Si(001)-2×1, clean, simulated with four surface dimers per cell, reaction Ge2H6(g) → GeH3* + GeH3* (dissociative adsorption; the two halves go to facing atoms of two dimer rows) at whichever two nearby dimer atoms give the lowest path (bare Si and bare Si), periodic surface cell, 1.18 nm² by RPBE//r2SCAN+rVV10 (remark: r2SCAN+rVV10 missed its lab check on barriers; a spin crossing wasn't calculated; a state with two lone dangling bonds may have a lower, spin-polarized form; its electronic state is in doubt) → reverse barrier 2.01 eV